compound; theory; remark; result
junction between In₀.₅Al₀.₁₈₇₅Ga₀.₃₁₂₅As and GaAs₁₋ₓSbₓ (x = 0.5), coherently strained to (001)-oriented InP; HSE06 + SOC; -; "band offset CBM(GaAs₀.₅Sb₀.₅) − CBM(In₀.₅Al₀.₁₈₇₅Ga₀.₃₁₂₅As) 0.279 eV; band offset VBM(In₀.₅Al₀.₁₈₇₅Ga₀.₃₁₂₅As) − VBM(GaAs₀.₅Sb₀.₅) -0.468 eV; calculated energy gap of In₀.₅Al₀.₁₈₇₅Ga₀.₃₁₂₅As 0.931 eV; calculated energy gap of GaAs₀.₅Sb₀.₅ 0.741 eV"
junction between In₀.₁₈₇₅Ga₀.₈₁₂₅As₀.₆₈₇₅Sb₀.₃₁₂₅ and InₓAl₁₋ₓAs (x = 0.375), coherently strained to (001)-oriented InP; HSE06 + SOC; -; "band offset CBM(In₀.₃₇₅Al₀.₆₂₅As) − CBM(In₀.₁₈₇₅Ga₀.₈₁₂₅As₀.₆₈₇₅Sb₀.₃₁₂₅) 0.450 eV; band offset VBM(In₀.₁₈₇₅Ga₀.₈₁₂₅As₀.₆₈₇₅Sb₀.₃₁₂₅) − VBM(In₀.₃₇₅Al₀.₆₂₅As) 0.591 eV; calculated energy gap of In₀.₁₈₇₅Ga₀.₈₁₂₅As₀.₆₈₇₅Sb₀.₃₁₂₅ 0.569 eV; calculated energy gap of In₀.₃₇₅Al₀.₆₂₅As 1.61 eV"
junction between InAs and Al₀.₅₆₂₅Ga₀.₄₃₇₅As₀.₃₇₅Sb₀.₆₂₅, coherently strained to (001)-oriented InP; HSE06 + SOC; -; "band offset CBM(Al₀.₅₆₂₅Ga₀.₄₃₇₅As₀.₃₇₅Sb₀.₆₂₅) − CBM(InAs) 1.21 eV; band offset VBM(InAs) − VBM(Al₀.₅₆₂₅Ga₀.₄₃₇₅As₀.₃₇₅Sb₀.₆₂₅) -0.163 eV; calculated energy gap of InAs 0.319 eV; calculated energy gap of Al₀.₅₆₂₅Ga₀.₄₃₇₅As₀.₃₇₅Sb₀.₆₂₅ 1.37 eV"
In0.1875Al0.125Ga0.6875As/In0.125Ga0.875As on GaAs(001); HSE06 + SOC; -; "band offset CBM(In₀.₁₂₅Ga₀.₈₇₅As) − CBM(In₀.₁₈₇₅Al₀.₁₂₅Ga₀.₆₈₇₅As) -0.0940 eV; band offset VBM(In₀.₁₈₇₅Al₀.₁₂₅Ga₀.₆₈₇₅As) − VBM(In₀.₁₂₅Ga₀.₈₇₅As) -0.0461 eV; calculated energy gap of In₀.₁₈₇₅Al₀.₁₂₅Ga₀.₆₈₇₅As 1.23 eV; calculated energy gap of In₀.₁₂₅Ga₀.₈₇₅As 1.09 eV"
junction between PbTiO₃ and CaSnO₃, coherently strained to (001)-oriented SrZr₀.₂₅Ti₀.₇₅O₃; a dielectric-dependent hybrid + SOC; this method failed a lab check: barrier for electrons; band offset CBM(CaSnO₃) − CBM(PbTiO₃) 0.665 eV
junction between In₀.₃₇₅Ga₀.₆₂₅As₀.₄₃₇₅Sb₀.₅₆₂₅ and AlSb, coherently strained to (001)-oriented InAs; HSE06 + SOC; -; "band offset CBM(AlSb) − CBM(In₀.₃₇₅Ga₀.₆₂₅As₀.₄₃₇₅Sb₀.₅₆₂₅) 0.882 eV; band offset VBM(In₀.₃₇₅Ga₀.₆₂₅As₀.₄₃₇₅Sb₀.₅₆₂₅) − VBM(AlSb) 0.214 eV; calculated energy gap of In₀.₃₇₅Ga₀.₆₂₅As₀.₄₃₇₅Sb₀.₅₆₂₅ 0.323 eV; calculated energy gap of AlSb 1.42 eV"
junction between AlAs₁₋ₓPₓ (x = 0.5625) and MgS, coherently strained to (110)-oriented GaAs; HSE06 + SOC; this method failed a lab check: barrier for electrons; band offset CBM(MgS) − CBM(AlAs₀.₄₃₇₅P₀.₅₆₂₅) 0.391 eV
junction between CaSnO₃ and PbTiO₃, coherently strained to (001)-oriented NdGaO₃; a dielectric-dependent hybrid + SOC; this method failed a lab check: barrier for electrons; band offset CBM(PbTiO₃) − CBM(CaSnO₃) -0.998 eV
In0.75Ga0.25As0.6875P0.3125/In0.3125Al0.6875As on InP(001); HSE06 + SOC; -; "band offset CBM(In₀.₃₁₂₅Al₀.₆₈₇₅As) − CBM(In₀.₇₅Ga₀.₂₅As₀.₆₈₇₅P₀.₃₁₂₅) 0.763 eV; band offset VBM(In₀.₇₅Ga₀.₂₅As₀.₆₈₇₅P₀.₃₁₂₅) − VBM(In₀.₃₁₂₅Al₀.₆₈₇₅As) 0.189 eV; calculated energy gap of In₀.₇₅Ga₀.₂₅As₀.₆₈₇₅P₀.₃₁₂₅ 0.756 eV; calculated energy gap of In₀.₃₁₂₅Al₀.₆₈₇₅As 1.71 eV"
junction between InAs and In₀.₁₈₇₅Al₀.₆₈₇₅Ga₀.₁₂₅As₀.₃₇₅Sb₀.₆₂₅, coherently strained to (001)-oriented InP; HSE06 + SOC; -; "band offset CBM(In₀.₁₈₇₅Al₀.₆₈₇₅Ga₀.₁₂₅As₀.₃₇₅Sb₀.₆₂₅) − CBM(InAs) 1.18 eV; band offset VBM(InAs) − VBM(In₀.₁₈₇₅Al₀.₆₈₇₅Ga₀.₁₂₅As₀.₃₇₅Sb₀.₆₂₅) -0.191 eV; calculated energy gap of InAs 0.319 eV; calculated energy gap of In₀.₁₈₇₅Al₀.₆₈₇₅Ga₀.₁₂₅As₀.₃₇₅Sb₀.₆₂₅ 1.31 eV"
In0.3125Ga0.6875As0.75P0.25/Al0.4375Ga0.5625As on GaAs(001); HSE06 + SOC; -; "band offset CBM(Al₀.₄₃₇₅Ga₀.₅₆₂₅As) − CBM(In₀.₃₁₂₅Ga₀.₆₈₇₅As₀.₇₅P₀.₂₅) 0.512 eV; band offset VBM(In₀.₃₁₂₅Ga₀.₆₈₇₅As₀.₇₅P₀.₂₅) − VBM(Al₀.₄₃₇₅Ga₀.₅₆₂₅As) 0.242 eV; calculated energy gap of In₀.₃₁₂₅Ga₀.₆₈₇₅As₀.₇₅P₀.₂₅ 1.16 eV; calculated energy gap of Al₀.₄₃₇₅Ga₀.₅₆₂₅As 1.92 eV"
junction between InAs and In₀.₁₈₇₅Al₀.₅₆₂₅Ga₀.₂₅As₀.₄₃₇₅Sb₀.₅₆₂₅, coherently strained to (001)-oriented InP; HSE06 + SOC; -; "band offset CBM(In₀.₁₈₇₅Al₀.₅₆₂₅Ga₀.₂₅As₀.₄₃₇₅Sb₀.₅₆₂₅) − CBM(InAs) 1.14 eV; band offset VBM(InAs) − VBM(In₀.₁₈₇₅Al₀.₅₆₂₅Ga₀.₂₅As₀.₄₃₇₅Sb₀.₅₆₂₅) -0.154 eV; calculated energy gap of InAs 0.319 eV; calculated energy gap of In₀.₁₈₇₅Al₀.₅₆₂₅Ga₀.₂₅As₀.₄₃₇₅Sb₀.₅₆₂₅ 1.30 eV"
AlN/Al0.75Ga0.25N on AlN(0001); HSE06 + SOC; -; "band offset CBM(Al₀.₇₅Ga₀.₂₅N) − CBM(AlN) -0.467 eV; calculated energy gap of AlN 5.64 eV; calculated energy gap of Al₀.₇₅Ga₀.₂₅N 5.04 eV"
junction between InₓGa₁₋ₓAs (x = 0.3125) and In₀.₃₁₂₅Ga₀.₆₈₇₅As₀.₁₈₇₅P₀.₈₁₂₅, coherently strained to (001)-oriented In₀.₂₅Ga₀.₇₅As; HSE06 + SOC; -; "band offset CBM(In₀.₃₁₂₅Ga₀.₆₈₇₅As₀.₁₈₇₅P₀.₈₁₂₅) − CBM(In₀.₃₁₂₅Ga₀.₆₈₇₅As) 0.451 eV; band offset VBM(In₀.₃₁₂₅Ga₀.₆₈₇₅As) − VBM(In₀.₃₁₂₅Ga₀.₆₈₇₅As₀.₁₈₇₅P₀.₈₁₂₅) 0.255 eV; calculated energy gap of In₀.₃₁₂₅Ga₀.₆₈₇₅As 0.809 eV; calculated energy gap of In₀.₃₁₂₅Ga₀.₆₈₇₅As₀.₁₈₇₅P₀.₈₁₂₅ 1.52 eV"
junction between Si₀.₇₅Ge₀.₁₂₅Sn₀.₁₂₅ and Si₁₋ₓGeₓ (x = 0.1875), coherently strained to (001)-oriented Si₀.₇₅Ge₀.₂₅; HSE06 + SOC; -; "band offset CBM(Si₀.₈₁₂₅Ge₀.₁₈₇₅) − CBM(Si₀.₇₅Ge₀.₁₂₅Sn₀.₁₂₅) -0.0139 eV; band offset VBM(Si₀.₇₅Ge₀.₁₂₅Sn₀.₁₂₅) − VBM(Si₀.₈₁₂₅Ge₀.₁₈₇₅) 0.374 eV; calculated energy gap of Si₀.₇₅Ge₀.₁₂₅Sn₀.₁₂₅ 0.647 eV; calculated energy gap of Si₀.₈₁₂₅Ge₀.₁₈₇₅ 1.01 eV"
junction between In₀.₃₁₂₅Ga₀.₆₈₇₅As₀.₁₂₅Sb₀.₈₇₅ and AlₓGa₁₋ₓSb (x = 0.25), coherently strained to (001)-oriented GaSb; HSE06 + SOC; -; "band offset CBM(Al₀.₂₅Ga₀.₇₅Sb) − CBM(In₀.₃₁₂₅Ga₀.₆₈₇₅As₀.₁₂₅Sb₀.₈₇₅) 0.421 eV; band offset VBM(In₀.₃₁₂₅Ga₀.₆₈₇₅As₀.₁₂₅Sb₀.₈₇₅) − VBM(Al₀.₂₅Ga₀.₇₅Sb) 0.125 eV; calculated energy gap of In₀.₃₁₂₅Ga₀.₆₈₇₅As₀.₁₂₅Sb₀.₈₇₅ 0.333 eV; calculated energy gap of Al₀.₂₅Ga₀.₇₅Sb 0.880 eV"